aqueous Ge-Si scission with F⁻ as the etching species (Ge(OH)F2-SiH3 cluster for SiGe), 3 additional explicit water molecules, 1 M etchant, associative mechanism / ωB97M-V/SMD//B3LYP-D4 (remark: this method missed its lab check; no saddle was found, so a constrained structure stands in for it) / electronic energy of TS1 (Ge–F bond formation) relative to the isolated reactants -46.1 kJ/mol